DFT results

crystal; symmetry; system; functional; remark; result
La-123 (Ba2LaCu3O7); Pmmm; -; r²SCAN; -; formation energy -2.0 eV/atom
CuGa2AsTe2; I-4m2; -; r2SCAN+rVV10; -; formation energy -0.3 eV/atom
Hg2ZnS3; Cc; -; HSE; -; magnetic moment 0.0 μB/atom
(112)-oriented MnCoAl2 surface; I4/mmm; -; r²SCAN; -; work function 4.6 eV
In3VO6; R3; temperature: 300; Boltzmann equation in r2SCAN+U; without scattering by spins; "mean lattice thermal conductivity in r2SCAN+U at 300 K 6.60 W/(m K); lattice thermal conductivity in its worst direction at 300 K by the Boltzmann equation in r2SCAN+U 6.46 W/(m K); ratio of the best direction's lattice thermal conductivity to the worst's at 300 K by the Boltzmann equation in r2SCAN+U 1.08"
Zr2Nb2C3; C2/m; -; r²SCAN; -; "product of λ and the phonons' mean square energy in r2SCAN, with any correction for spin-orbit coupling 633 meV²; logarithmic mean energy of the phonons that couple in r2SCAN, with any correction for spin-orbit coupling 33.3 meV"
Cu3TaSe4; I-42m; -; r2SCAN+rVV10; -; static dielectric constant 15
Ti3GeO8; C222; -; r²SCAN; -; volume 11 Å³/atom
Pb4Zr3TiO12; Pm; (100) surface; r²SCAN; may be polar; surface energy 1.1 J/m2
Cd(OH)Cl; P-3m1; -; r2SCAN+D4; -; static dielectric constant 7
ordered SrSe0.75S0.25; Pm-3m; -; G0W0 from r2SCAN (with r2SCAN's spin-orbit coupling added); -; "calculated least direct gap by G0W0 with spin-orbit coupling 3.99 eV; calculated excess of the least direct gap over the band gap by G0W0 with spin-orbit coupling 0.00 eV"
(11-20)-oriented MgAl10O16 surface; R3m; -; r²SCAN; -; surface energy 2.0 J/m2